DFT results

When the (113) facet of Al6TaTi in No. 123 is calculated with DFT-r2SCAN, the surface formation energy is 1.92 J/m².
We ran AMSET without the carriers' screening of phonons (r2SCAN's bands fitted to HSE06's, with spin-orbit coupling) on ordered Mg0.5Hg0.5Se in No. 31 and found that its AMSET-calculated electron mobility μe at 600 K is 75 cm² V⁻¹ s⁻¹, its n-type PF_max at 600 K calculated with AMSET is 2.6 μW/(cm K²), its AMSET thermopower at n = 10¹⁹ cm⁻³ and T = 600 K is -158 μV K⁻¹, its peak n-type ZT at 600 K with an assumed lattice thermal conductivity is 0.14, its electron drift mobility along the second-best axis at T = 600 K from AMSET is 72 cm² V⁻¹ s⁻¹ and its Fröhlich scattering rate for electrons in the pristine material at 600 K is 143.2 per ps.
We ran DFT-r2SCAN on Al4Fe5 in No. 139 and found that its total magnetic moment per atom is 1.38 Bohr magnetons per atom.
When CuBaO2 in No. 63 is calculated with Boltzmann equation in r2SCAN+U, the wave-like tunneling fraction of the lattice thermal conductivity at 300 K from the Boltzmann transport equation with r2SCAN+U is 3.37 % and the mean fractional linewidth ⟨Γ/ω⟩ at T = 300 K from the r2SCAN+U phonon Boltzmann equation is 2.46 %.